| Crystal | Space group | System | Functional | Work function [eV] |
|---|---|---|---|---|
| SrIrZn₂(101̄0) slab | P6₃/mmc | t_film = 11.2 Å | r2SCAN meta-GGA | 3.3 |